[GGA-PBEsol] diffusion of the substitutional W–V_Rh complex along the [1-10]-axis Σ3 (112) symmetric tilt grain boundary of RhAl (CsCl type) (remark: not checked against measurements): segregation energy referenced to the identical defect in bulk RhAl (negative values favor segregation) = -0.70 eV